Computed values

According to DFT (r2SCAN), SrHg2P2 (P-3m1) has a ρ of 7.507 g/cc, a ⟨dNN⟩ of 2.712 Å, a unit-cell parameter a of 4.373 Å, a unit-cell parameter c of 7.358 Å and an average distance from the Sr site to its 12 nearest neighbors of 3.353 Å. At the DFT-PBEsol level, Co2Cu4Al (R3m) shows a ρ of 8.259 g/cc, a ⟨dNN⟩ of 2.481 Å, a unit-cell parameter a of 2.555 Å, a unit-cell parameter c of 42.56 Å and an average distance from the Co site to its 12 nearest neighbors of 2.503 Å. At the DFT (r2SCAN) level, RuRhNi3Al5 (P4mm) shows a ρ of 6.910 g/cc, a ⟨dNN⟩ of 2.512 Å, a unit-cell parameter a of 2.938 Å, a unit-cell parameter c of 14.33 Å and an average distance from the Rh site to its 14 nearest neighbors of 2.734 Å. According to DFT-PBEsol, Zr3Rh3Al2Ga (Amm2) has a ρ of 7.792 g/cc, a ⟨dNN⟩ of 2.638 Å, a unit-cell parameter a of 3.362 Å, a b of 12.39 Å, a unit-cell parameter c of 7.223 Å and an average distance from the Rh site to its 9 nearest neighbors of 2.708 Å. At the r2SCAN+rVV10 level, CrSBr (C2/m) shows a ρ of 4.175 g/cc, a ⟨dNN⟩ of 2.425 Å, a unit-cell parameter a of 13.37 Å, a b of 3.517 Å, a unit-cell parameter c of 6.220 Å and a conventional-cell β of 116.9 degrees. In the lab, CrSBr (Pmmn) shows a density of 4.099 g/cm³ (single crystal, 294 K, X-ray density, single-crystal X-ray diffraction). According to DFT (r2SCAN), ZnPd3 (P63/mmc) has a ρ of 10.96 g/cc, a ⟨dNN⟩ of 2.719 Å, a unit-cell parameter a of 5.493 Å, a unit-cell parameter c of 4.459 Å and an average distance from the Zn site to its 12 nearest neighbors of 2.736 Å. At the DFT (r2SCAN) level, Ti2RuFeO6 (Cm) shows a ρ of 4.099 g/cc, a ⟨dNN⟩ of 1.870 Å, a unit-cell parameter a of 5.370 Å, a b of 5.642 Å, a unit-cell parameter c of 9.441 Å and a conventional-cell β of 99.10 degrees. At the hybrid DFT (HSE06) level, LaSeBr (Pnma) shows a ρ of 5.974 g/cc, a ⟨dNN⟩ of 3.031 Å, a unit-cell parameter a of 7.788 Å, a b of 4.483 Å, a unit-cell parameter c of 9.481 Å and an average distance from the Br site to its 12 nearest neighbors of 3.424 Å. At the DFT-PBEsol level, CsMnNiCl6 (P312) shows a ρ of 3.009 g/cc, a ⟨dNN⟩ of 2.473 Å, a unit-cell parameter a of 6.146 Å, a unit-cell parameter c of 7.746 Å and an average distance from the Ni site to its 6 nearest neighbors of 2.354 Å. At the r2SCAN+rVV10 level, Sn2MnTe4 (R-3m) shows a ρ of 6.319 g/cc, a ⟨dNN⟩ of 2.886 Å, a unit-cell parameter a of 4.153 Å, a unit-cell parameter c of 42.37 Å and an average distance from the Sn site to its 3 nearest neighbors of 2.922 Å. According to r2SCAN+rVV10, BSe (F-43m) has a ρ of 4.958 g/cc, a ⟨dNN⟩ of 2.138 Å, a unit-cell parameter a of 4.936 Å and a shortest B–X distance (X any atom) of 2.138 Å. At the DFT (r2SCAN) level, Sb3Te3O (P63/m) shows a ρ of 5.905 g/cc, a ⟨dNN⟩ of 2.500 Å, a unit-cell parameter a of 8.844 Å, a unit-cell parameter c of 6.344 Å and an average distance from the Te site to its 6 nearest neighbors of 3.211 Å. According to DFT-PBEsol, ScAu6Zn (C2/m) (atomic ordering with C2/m symmetry) has a ρ of 15.82 g/cc, a ⟨dNN⟩ of 2.846 Å, a unit-cell parameter a of 11.57 Å, a b of 8.136 Å, a unit-cell parameter c of 9.123 Å and a conventional-cell β of 108.6 degrees. According to DFT (r2SCAN), Pt3Ti2CuAl6 (Cmmm) has a ρ of 8.579 g/cc, a ⟨dNN⟩ of 2.701 Å, a unit-cell parameter a of 5.610 Å, a b of 16.82 Å, a unit-cell parameter c of 3.720 Å and an average distance from the Ti site to its 14 nearest neighbors of 2.893 Å. At the DFT-PBEsol level, IrNi3Cu3 (I4mm) shows a ρ of 11.57 g/cc, a ⟨dNN⟩ of 2.475 Å, a unit-cell parameter a of 2.556 Å, a unit-cell parameter c of 24.55 Å and an average distance from the Ir site to its 12 nearest neighbors of 2.615 Å. According to DFT (r2SCAN), NaCu2LaP2 (P-3m1) has a ρ of 5.115 g/cc, a ⟨dNN⟩ of 2.575 Å, a unit-cell parameter a of 4.057 Å, a unit-cell parameter c of 7.993 Å and an average distance from the Cu site to its 7 nearest neighbors of 2.748 Å. At the rev-vdW-DF2 level, SnSi3Sb4S4 (P1) shows a ρ of 4.175 g/cc, a ⟨dNN⟩ of 2.367 Å, a unit-cell parameter a of 6.848 Å, a b of 6.870 Å, a unit-cell parameter c of 7.890 Å and an average distance from the Sb site to its 3 nearest neighbors of 2.775 Å. At the DFT (r2SCAN) level, Pd2PtAl2 (C2) shows a ρ of 10.07 g/cc, a ⟨dNN⟩ of 2.462 Å, a unit-cell parameter a of 8.423 Å, a b of 7.154 Å, a unit-cell parameter c of 5.183 Å and a conventional-cell β of 102.7 degrees. At the DFT (r2SCAN) level, Fe2Mn7 (P-62m) shows a ρ of 8.851 g/cc, a ⟨dNN⟩ of 2.349 Å, a unit-cell parameter a of 6.654 Å, a unit-cell parameter c of 2.428 Å and a mean first-shell distance at the Mn site of 2.463 Å. At the DFT-PBEsol level, Cd5BeS5Te (P3m1) shows a ρ of 4.859 g/cc, a ⟨dNN⟩ of 2.443 Å, a unit-cell parameter a of 4.077 Å, a unit-cell parameter c of 20.40 Å and an average distance from the Be site to its 4 nearest neighbors of 2.329 Å. According to DFT (r2SCAN), Sc4S2SeTe3 (Imm2) has a ρ of 4.777 g/cc, a ⟨dNN⟩ of 2.716 Å, a unit-cell parameter a of 3.972 Å, a b of 5.293 Å, a unit-cell parameter c of 23.34 Å and a mean first-shell distance at the Sc site of 2.854 Å. According to hybrid DFT (HSE06), K2CuCl3 (I4/mmm) has a ρ of 2.482 g/cc, a ⟨dNN⟩ of 2.562 Å, a unit-cell parameter a of 4.454 Å, a unit-cell parameter c of 16.73 Å and an average distance from the K site to its 6 nearest neighbors of 3.125 Å. At the DFT (r2SCAN) level, CrPd3Rh5 (Imm2) (remark: doubtful) shows a ρ of 11.56 g/cc, a ⟨dNN⟩ of 2.676 Å, a unit-cell parameter a of 3.818 Å, a b of 8.160 Å, a unit-cell parameter c of 8.167 Å and an average distance from the Cr site to its 12 nearest neighbors of 2.703 Å. According to DFT (r2SCAN), TiNbAs (P4/nmm) has a ρ of 7.252 g/cc, a ⟨dNN⟩ of 2.737 Å, a unit-cell parameter a of 3.409 Å, a unit-cell parameter c of 8.502 Å and an average distance from the As site to its 10 nearest neighbors of 2.798 Å. At the hybrid DFT (HSE06) level, La2LuScO6 (P-6m2) shows a ρ of 5.111 g/cc, a ⟨dNN⟩ of 2.252 Å, a unit-cell parameter a of 6.034 Å, a unit-cell parameter c of 6.118 Å and an average distance from the Lu site to its 6 nearest neighbors of 2.248 Å. At the DFT (r2SCAN) level, Mo3MnIn2C2 (P3m1) shows a ρ of 8.613 g/cc, a ⟨dNN⟩ of 2.305 Å, a unit-cell parameter a of 3.113 Å, a unit-cell parameter c of 13.70 Å and a mean first-shell distance at the In site of 3.108 Å. At the DFT-PBEsol level, La2Pt (R-3m) shows a ρ of 8.655 g/cc, a ⟨dNN⟩ of 2.912 Å, a unit-cell parameter a of 4.393 Å, a unit-cell parameter c of 16.29 Å and an average distance from the La site to its 3 nearest neighbors of 2.912 Å. At the DFT (r2SCAN) level, VPb2 (Fddd) shows a ρ of 11.57 g/cc, a ⟨dNN⟩ of 2.863 Å, a unit-cell parameter a of 5.704 Å, a b of 9.697 Å, a unit-cell parameter c of 19.31 Å and an average distance from the V site to its 10 nearest neighbors of 2.903 Å. At the DFT-PBEsol level, Fe2Pt3Mn2 (C2/m) (remark: not the ground state) shows a ρ of 14.04 g/cc, a ⟨dNN⟩ of 2.570 Å, a unit-cell parameter a of 9.158 Å, a b of 2.757 Å, a unit-cell parameter c of 7.570 Å and a conventional-cell β of 92.99 degrees. At the DFT-PBEsol level, SrCa2Pd9 (R-3m) shows a ρ of 8.580 g/cc, a ⟨dNN⟩ of 2.766 Å, a unit-cell parameter a of 5.352 Å, a unit-cell parameter c of 26.35 Å and a mean first-shell distance at the Pd site of 2.689 Å. At the DFT (r2SCAN) level, MoS2 (P42/mnm) shows a ρ of 4.793 g/cc, a ⟨dNN⟩ of 2.382 Å, a unit-cell parameter a of 5.841 Å, a unit-cell parameter c of 3.251 Å and an average distance from the S site to its 3 nearest neighbors of 2.386 Å. In experiments on MoS2 (molybdenite, P63/mmc), the density is 4.9982 g/cm³ (299 K, X-ray diffraction). According to DFT (r2SCAN), Lu2Ni8ZnAu (P-4m2) has a ρ of 11.33 g/cc, a ⟨dNN⟩ of 2.524 Å, a unit-cell parameter a of 4.820 Å, a unit-cell parameter c of 6.823 Å and an average distance from the Lu site to its 16 nearest neighbors of 2.860 Å.